At the r2SCAN+rVV10 level, MnCu4C2S2 (space group P-1) shows a volume per atom of 14.4 Å^3/atom.
At the r2SCAN meta-GGA level, RuSi2O6 (space group P21) shows a maximum local magnetic moment of 1.05 Bohr magnetons, a magnetization of 0.00 T and a magnitude of the spin polarization at the Fermi level of 0.00 %.